formula & system & method & remark & E(pre-reaction complex) − E(empty glass) − E(free molecule) [eV] \\
\hline
porous OSG low-k dielectric (SiCOH) with Si:CH3 = 3:2 (represented by Si27C18O45H54) & reaction Si-CH3 + H2S → Si-SH + CH4 of one molecule with one Si-CH3 bond, single site chosen for a low-energy transition state: bond length 1.84 Å, Si under attack with 3 O and 1 C neighbors, departing C with 3 H and 1 Si neighbors and angles to the bond of 111°, 111° and 111° & PBE0-D3(BJ) on r2SCAN+rVV10 geometries & not checked against measurements; the glass is a bond-switching model & -0.43 \\
WO3 in the amorphous state & reaction W-O + H2S → W-SH + H-O of one molecule with one W-O bond, single typical site: bond length 2.02 Å, W under attack with 5 O neighbors, departing O with 2 W neighbors and a bond angle of 170° & PBE0-D3(BJ) on r2SCAN+rVV10 geometries & not checked against measurements; a learned potential made the glass; other bonds change too; its cells are open ones, with large voids; the search is unsure in glasses with a metal & -0.69 \\
amorphous GeSe2 & reaction Ge-Se + NH3 → Ge-NH2 + H-Se of one molecule with one Ge-Se bond, at one 2.37 Å bond picked for a low transition state, with the attacked Ge bonded to 4 Se, and the leaving Se to 2 Ge at an angle of 101° to the bond & PBE0-D3(BJ) on r2SCAN+rVV10 geometries & not checked against measurements; a learned potential made the glass & -0.43 \\
hydrogenated a-C containing 36 atom % H (C96H54 supercell) & reaction C-C + HBr → C-Br + H-C of one molecule with one C-C bond, at one 1.58 Å bond picked for a low transition state, with the attacked C bonded to 1 H and 2 C, and the leaving C to 4 C at angles of 91°, 113° and 133° to the bond & r2SCAN+rVV10 & not checked against measurements; the glass is a bond-switching model & -0.53 \\
ZnSnO3 in the amorphous state & reaction Zn-O + NH3 → Zn-NH2 + H-O of one molecule with one Zn-O bond, for a representative 1.91 Å bond between the Zn under attack (bound to 4 O) and the leaving-group O (bound to 2 Zn and 1 Sn, at 103° and 117° to the bond) & r2SCAN+rVV10 & not checked against measurements; a learned potential made the glass; other bonds change too; the search is unsure in glasses with a metal; includes a lasting rearrangement of the glass & 1.46 \\
amorphous SiOₓ with x = 1.5 (modelled as Si44O66) & reaction Si-O + NH3 → Si-NH2 + H-O of one molecule with one Si-O bond, at one 1.61 Å bond picked as typical, with the attacked Si bonded to 4 O, and the leaving O to 2 Si at an angle of 165° to the bond & r2SCAN+rVV10 & not checked against measurements; the glass is a bond-switching model; other bonds change too & -0.62 \\
a-SiCN:H with 21 at.% H (modeled as Si46N32C26H28) & reaction Si-C + H2 → Si-H + H-C of one molecule with one Si-C bond, single site chosen for a low-energy transition state: bond length 2.09 Å, Si under attack with 2 N and 2 C neighbors, departing C with 1 H and 3 Si neighbors and angles to the bond of 101°, 111° and 129° & PBE0-D3(BJ) on r2SCAN+rVV10 geometries & not checked against measurements; the glass is a bond-switching model; this glass's gap and easiest reactions may be those of defects & 0.65 \\
amorphous Si52N56H16 (a model of Si-rich SiN:H at 13 at.% H concentration) & reaction Si-H + HCl → Si-Cl + H2 of one molecule with one Si-H bond, typical bond, 1.49 Å, Si bonded to 1 H, 1 N, 2 Si, leaving H bonded to 1 Si & PBE0-D3(BJ) on r2SCAN+rVV10 geometries & not checked against measurements; the glass is a bond-switching model & -0.18 \\
x = 1.75 composition of a-SiOₓ modeled by Si40O70 & reaction Si-Si + HBr → Si-Br + H-Si of one molecule with one Si-Si bond, one scissile bond of 2.37 Å chosen for a low-energy transition state, 3 O and 1 Si around the attacked Si, 3 O and 1 Si around the leaving Si at 107°, 110° and 112° to the scissile bond & rev-vdW-DF2 on r2SCAN+rVV10 geometries & not checked against measurements; the glass is a bond-switching model & -0.07 \\
HfSiO4 in the amorphous state & reaction Si-O + HCl → Si-Cl + H-O of one molecule with one Si-O bond, single typical site: bond length 1.62 Å, Si under attack with 4 O neighbors, departing O with 2 Si neighbors and a bond angle of 138° & r2SCAN+rVV10 & not checked against measurements; a learned potential made the glass; other bonds change too; the search is unsure in glasses with a metal & 0.82 \\
GeS2 in the amorphous state & reaction S-S + CH3OH → S-OCH3 + H-S of one molecule with one S-S bond, representative site, S–S bond 2.05 Å, attacked S bound to 1 S and 1 Ge, leaving S bound to 1 S and 1 Ge at 93° to the bond & r2SCAN on r2SCAN+rVV10 geometries & not checked against measurements; a learned potential made the glass & 0.03 \\
SiOCN glass (H atomic fraction 11%, model stoichiometry Si40O40N18C10H14) & reaction Si-N + HBr → Si-Br + H-N of one molecule with one Si-N bond, one representative bond, r = 1.78 Å, attacked atom Si (neighbors O ×1, N ×2, C ×1), leaving atom N (neighbors Si ×3, angles to the bond 109°/126°) & PBE0-D3(BJ) on r2SCAN+rVV10 geometries & not checked against measurements; the glass is a bond-switching model & -0.63 \\
B- and P-doped silica glass with B:P:Si = 3:2:14 (simulated as Si28B6P4O75) & reaction Si-O + H2S → Si-SH + H-O of one molecule with one Si-O bond, single typical site: bond length 1.62 Å, Si under attack with 4 O neighbors, departing O with 2 Si neighbors and a bond angle of 136° & r2SCAN on r2SCAN+rVV10 geometries & not checked against measurements; the glass is a bond-switching model & 0.86 \\
As2Se3 in the amorphous state & reaction Se-Se + HCl → Se-Cl + H-Se of one molecule with one Se-Se bond, representative site, Se–Se bond 2.33 Å, attacked Se bound to 1 Se and 1 As, leaving Se bound to 1 Se and 1 As at 108° to the bond & r2SCAN+rVV10 & not checked against measurements; a learned potential made the glass & -0.30 \\
amorphous SiO2 of low density & reaction Si-O + HCl → Si-Cl + H-O of one molecule with one Si-O bond, at one 1.62 Å bond picked as typical, with the attacked Si bonded to 4 O, and the leaving O to 2 Si at an angle of 129° to the bond & r2SCAN on r2SCAN+rVV10 geometries & not checked against measurements; the glass is a bond-switching model & -0.08 \\
Zn2SiO4 in the amorphous state & reaction Si-O + NH3 → Si-NH2 + H-O of one molecule with one Si-O bond, at one 1.65 Å bond selected for low product energy, attacked Si coordinated by 4 O, leaving O by 1 Si and 2 Zn, its other bonds at 119° and 123° to the breaking bond & rev-vdW-DF2 on r2SCAN+rVV10 geometries & not checked against measurements; a learned potential made the glass; other bonds change too; the search is unsure in glasses with a metal & 1.50 \\
amorphous TeO2 & reaction Te-O + NH3 → Te-NH2 + H-O of one molecule with one Te-O bond, at one 1.99 Å bond picked as typical, with the attacked Te bonded to 4 O, and the leaving O to 2 Te at an angle of 126° to the bond & PBE0-D3(BJ) on r2SCAN+rVV10 geometries & not checked against measurements; a learned potential made the glass & -0.35 \\
SnO2 in the amorphous state & reaction Sn-O + H2 → Sn-H + H-O of one molecule with one Sn-O bond, for cleavage of one 2.05 Å bond selected for a low transition-state energy, where the attacked Sn has 5 O neighbors and the departing O has 3 Sn neighbors, with angles of 102° and 131° to the bond at that O & rev-vdW-DF2 on r2SCAN+rVV10 geometries & not checked against measurements; a learned potential made the glass; other bonds change too; the search is unsure in glasses with a metal & 0.67 \\
Hf2Si2O5N2 in the amorphous state & reaction Si-O + NH3 → Si-NH2 + H-O of one molecule with one Si-O bond, scission of a representative 1.6 Å Si–O bond, attacked Si attached to 2 O and 2 N, leaving-group O to 1 Si and 2 Hf at 94° and 154° relative to the scissile bond & PBE0-D3(BJ) on r2SCAN+rVV10 geometries & not checked against measurements; a learned potential made the glass; other bonds change too; the search is unsure in glasses with a metal & 0.03 \\
HfO2 in the amorphous state & reaction Hf-O + H2S → Hf-SH + H-O of one molecule with one Hf-O bond, breaking one 2.08 Å bond picked so that both TS and product lie low in energy, where the target Hf has 6 bonds to O and the outgoing O has 3 to Hf, the breaking one meeting the others at 106° and 147° & r2SCAN+rVV10 & not checked against measurements; a learned potential made the glass; other bonds change too; the search is unsure in glasses with a metal & 0.33 \\
InGaZnO4 in the amorphous state & reaction In-O + NH3 → In-NH2 + H-O of one molecule with one In-O bond, at one 2.09 Å bond chosen for a low-lying TS, where the attacked In has 5 O neighbors and the leaving O has 1 Zn and 2 In, at 93° and 132° to the bond & r2SCAN on r2SCAN+rVV10 geometries & not checked against measurements; a learned potential made the glass; other bonds change too; the search is unsure in glasses with a metal; includes a lasting rearrangement of the glass & 0.29 \\
organosilicate glass (SiCOH) with CH2 as a quarter of its bridges (modelled as Si32C16O48H32) & reaction Si-C + H2S → Si-SH + H-C of one molecule with one Si-C bond, at one 1.85 Å bond picked as typical, with the attacked Si bonded to 2 O and 2 C, and the leaving C to 2 H and 2 Si at angles of 110°, 110° and 111° to the bond & r2SCAN on r2SCAN+rVV10 geometries & not checked against measurements; the glass is a bond-switching model & -0.30 \\